compound  case  method  remark  binding energy (positive if bound) relative to 2 separate atoms of interstitial H 4.9 Å into the amorphous Al2O3 (Fermi level at the VBM of bixbyite In2O3) [eV]  binding energy (positive if bound) relative to 2 separate atoms of interstitial H 4.9 Å into the amorphous Al2O3 (Fermi level at mid-gap of bixbyite In2O3) [eV]  binding energy (positive if bound) relative to 2 separate atoms of interstitial H 4.9 Å into the amorphous Al2O3 (Fermi level at the CBM of bixbyite In2O3) [eV]
near-interfacial (V_O + 2 H) defect in the a-Al2O3/bixbyite In2O3(001) heterostructure  z = 1.2 Å into amorphous Al2O3, with z = 0 at interface 1  HSE06  one site in one model; a lower structure may be missing; the passivant doesn't stay bonded at the defect; includes a wider rearrangement of the stack; its depth differs with its charge; not checked against measurements  -0.06  -0.06  -0.06